When Al substituting for Si (next to 1 Pd, 5 Pt and 2 Si) in Pt3PdGeSi3 (Pm) (1 in 12) is calculated with PBEsol, the DOS near E_F (about ±0.4 eV) is 0.245 states/eV per atom.

We ran PBEsol on δ-MoN (P6_3mc) and found that its DOS near E_F (about ±0.4 eV) is 0.399 states/eV per atom.